Simulation summary

| formula | symmetry | case | theory | remark | result |
|---|---|---|---|---|---|
| Si dangling bond with three Si back-bonds in the near-interface region of Si(001) covered by Al₂O₃ | - | 0.9 Å into the Si from interface 1, the upper (001) face of Si against Al2O3, total charge 0, reaction: Si-H → bare Si + H on a nearby anion | RPBE | one path at one site in one model; the same calculation in HSE06 missed its lab check | forward barrier 0.57 eV; reverse barrier 0.53 eV; reaction energy (final less initial state) 0.04 eV |
| bare (1̄11) surface of monoclinic HfO₂ | - | O atom (in C3H9OSi; bonded to Si, and to Hf of the surface) of reacted SiMe3(OH) (split into C3H9OSi (on Hf) and H (on O)), surface coverage 0.76 nm⁻² | HSE06 ΔSCF on r²SCAN+rVV10 geometries | its lab check passed, but had no case like this; other products may be lower | core-level O 1s binding energy (from the vacuum level of the adsorbate-free surface, calibrated to one measured line) 535.16 eV; core-level O 1s binding-energy shift (relative to the substrate's own line) -0.32 eV |
| transition state for diffusion of C into the Si-terminated MnP-type RhSi(011) surface | - | b < a < c, C coverage 1.3 nm⁻², linking the lowest-energy adsorption site and the lowest-energy site no deeper than 2.15 Å | rev-vdW-DF2 | - | vibrational frequency of C in the fixed host (lower of two modes across the path) 444 cm⁻¹; vibrational frequency of C in the fixed host (higher of two modes across the path) 646 cm⁻¹ |
| trinickel silicide (Ni₃Si) | Pm3̄m | Mn in solid solution, chemical potentials bounded by the elemental phases or spontaneous vacancy formation, competing compounds not considered | RPBE on r²SCAN geometries | not checked against measurements | equilibrium activation energy of diffusion as an interstitial, from its most stable site (Ni-rich) 4.14 eV; equilibrium activation energy of diffusion as an interstitial, from its most stable site (Si-rich) 4.33 eV |
| α-cristobalite SiO2(101) with 4.9 single silanols per nm² | - | reaction O-Mn(iPr-amd)* + H2S → O-Mn(SH)* + HiPr-amd (co-reactant's ligand exchange; following O-H* + Mn(iPr-amd)2 → O-Mn(iPr-amd)* + HiPr-amd; the grafted Mn is bonded to one O and one OH of the surface; iPr-amd = N,N'-diisopropylacetamidinato), 1.63 nm² cell | rev-vdW-DF2//r²SCAN+rVV10 | not checked against measurements | adsorption energy before reaction (negative if bound) -0.43 eV; reaction energy (from the separated reactants to the separated products) 0.36 eV; reaction energy (from the separated reactants to the separated products, at the best site found) 0.15 eV; reaction energy (from the separated reactants to the adsorbed products, before desorption) -1.36 eV; desorption energy of the gaseous product 1.72 eV |
| wurtzite Al₀.₆₇Sc₀.₃₃N(0001) thin-film capacitor with its top and bottom Mo(110) electrodes shorted together | - | 8 cation planes thick, ordered alloy with zigzag chains of the rarer cation, bcc Mo strained to fit the film, abrupt single-domain model, with Ru in place of the metal of the electrode's first plane at its top interface, polarized toward the top interface, planes counted from the interface that the polarization points away from | r²SCAN+rVV10 | not checked against measurements; an electrode reconstructed | density of states at the Fermi level in cation plane 7 0.0094 per eV per cation; density of states at the Fermi level in cation plane 8 0.041 per eV per cation |
| bare Mo(110) | - | band of the bend of CH bonded to two C and two Mo (mixed with the C-C stretch of CH bonded to two C and Mo; skeletal bend at CH bonded to two C and two Mo; the 2nd highest in wavenumber of 3 such; one mode per cell) at the reacting site after the step aniline → NHPh* + H* (aniline dissociates at a bond to H), 1.1 nm² cell | rev-vdW-DF2 | not checked against measurements; the product may have lower forms | infrared intensity (per cell, field normal to the surface) 0.1 km/mol |
| Ge(100)-(2×1) with one OH and one H coadsorbed on each dimer in a non-alternating arrangement along the row | - | C atom (in C2H5Zn; bonded to 2 H, C and Zn) of the adsorbed product of the step O-H* + ZnEt2 → O-ZnEt* + C2H6, surface coverage 0.78 nm⁻² | PBEsol ΔSCF on r²SCAN+rVV10 geometries | its lab check passed, but had no case like this; the product may have lower forms | core-level C 1s binding energy (from the vacuum level of the adsorbate-free surface, calibrated to one measured line) 288.58 eV |